Crystal, Symmetry, Case, Functional, Result
AgSn4, C2/m, "neutral Ag vacancy, 30-atom cell", r2SCAN, average outward breathing displacement of the defect's nearest neighbours -0.205 angstrom; largest atomic shift in the host crystal 0.480 angstrom
barium gold germanide Ba₂Au₅Ge₃, "P4̄m2, tetragonal", "neutral interstitial Ar, 30-atom cell, from the pure elements", PBEsol, energy of formation 3.61 eV
Ag-Zn-Bi compound AgZnBi, "C2/m, monoclinic", -, HSE06, average DOS within approximately ±0.4 eV of the Fermi level 0.205 states/eV per atom
Ca-Mg-Pd compound Ca₃MgPd₈, "P1, triclinic", "neutral Ca-site vacancy (next to 3 Ca, 1 Mg and 12 Pd), 36-atom cell", MS0, average DOS within approximately ±0.4 eV of the Fermi level 0.519 states/eV per atom